DFT results

According to PBEsol ΔSCF on HSE06 geometries, a C atom (bonded to 3 Si at 1.78 to 1.81 Å; 2.0 Å from the defect's centre; 5.4 Å into the 4H-SiC from the interface) at a Si vacancy (charge -2; spin moment 2 μB; 3.8 Å into the 4H-SiC from the interface) in a stack of 4H-SiC(11-20)/SiO2 interface structure (remark: atoms' shifts narrowly missed their lab check; one small model of the interface) has an initial-state (IS) core-level shift ΔEIS of C 1s, with the mean binding energy inside defect-free 4H-SiC taken as zero of -1.63 eV and a core-hole screening component of the carbon 1s XPS shift from the mean peak position inside the 4H-SiC without the defect of -0.71 eV.

According to r²SCAN ΔSCF on r²SCAN+rVV10 geometries, a C atom (in C11H10Co2O5; bonded to H, C and 2 Co) of the adsorbed product of the step CCTBA → CO* + C11H10Co2O5* (CCTBA dissociates at its Co-C bond) on bare Al(111) (coverage 0.91 per nm²) (remark: not checked against measurements; the product may have lower forms) has an initial-state part of the C 1s shift (relative to C bonded to H, C and 2 Co in gaseous CCTBA, after adding the adsorbate-free surface's work function) of 0.03 eV.